First-principles data

HISS predicts that LaCe2Sn3Bi6 in C2/m (uniaxial strain ∥ [010]: +3%) has a density of states within about 0.4 eV of the Fermi energy of 0.702 states/eV per atom.
DFT (PBEsol) predicts that spinel Li2MoO4 has a lowest ω_opt(Γ) (< 0 if imaginary) of 123.6 cm⁻¹.
hybrid DFT (HSE06) predicts that Zr4Co5Ag3Sn4 in P-43m (remark: doubtful) has a magnetization M of 0.50 Bohr magnetons per atom.
DFT (PBEsol) predicts that RbLiTeBr4Cl2 in C2 (constrained to the CsLiTeBr4Cl2 lattice) has a bulk modulus of 8 GPa.
PET-OMat-S (machine-learned potential) gives WMo in Fd-3m an average volume per atom of 16.0 Å³/atom.
MEAM (force field) predicts that Mn2Fe5Co3 in P2/m has a lowest ω_opt(Γ) (< 0 if imaginary) of 72.56 cm⁻¹.
WC gives TaP in I41md a spectral reflectance at 589 nm of 48.98 %, a RI at 589 nm of 4.248, an extinction coefficient at 589 nm of 2.401, a RI at 193 nm of 2.489 and an extinction coefficient at 193 nm of 2.736.
DFT (r2SCAN) gives CsMg2Cd2As3 in P-4m2 (remark: doubtful) a CBM effective mass of 0.13 mₑ.
hybrid DFT (HSE06) gives Cu2ZnSnS4 in Aem2 a computed band-gap energy of 0.00 eV.
r²SCAN+D3(BJ) predicts that Nb5Te2 in I4/mmm (under biaxial strain of +2% in the (001) plane) has a length of lattice vector a of 3.509 Å, a lattice parameter c of 24.30 Å, a ρ_calc of 7.992 g/cm^3, a mean NN distance of 2.894 Å, a min. Te–1NN distance of 2.874 Å and a distance from Te to its farthest first-shell neighbor of 3.509 Å.
SOGGA11 gives Ti5Si in Cmmm an E_form of -0.24 eV atom⁻¹.
DFT (PBEsol) predicts that SrB2S4 in I4/m has a harmonic average of the effective mass of holes over crystal directions of 0.894 mₑ, a modulus of rigidity (Hill average) of 10.26 GPa, a Hill Young's modulus E_H of 27.87 GPa, an energy per atom referenced to the R-3 structure of -3.32 meV per atom and a Voigt-Reuss-Hill Poisson ratio ν_VRH of 0.358.
SevenNet-0 (machine-learned potential) gives BaSrAg2BiSb in Imm2 a modulus of rigidity (Hill average) of 14.63 GPa, a Hill Young's modulus E_H of 38.65 GPa, a Voigt-Reuss-Hill Poisson ratio ν_VRH of 0.321, a polycrystalline longitudinal elastic wave velocity v_l of 2.881 km/s, a transverse acoustic velocity v_T in polycrystalline form of 1.481 km/s and an elastic Debye temperature θ_D of 155.5 K.
SevenNet-0 (machine-learned potential) predicts that Sn3Ge4Si3 in Imm2 has a bulk modulus of 53 GPa.
HSEsol predicts that AgCuCdSiTe4 in I-4 has a computed lowest direct bandgap of 1.067 eV.
HSE06+D3 gives AuS2Cl in C2221 (uniaxial strain ∥ [100]: -0.5%) a distance from Au to its farthest first-shell neighbor of 2.462 Å and an average Poisson strain of 0.183 %.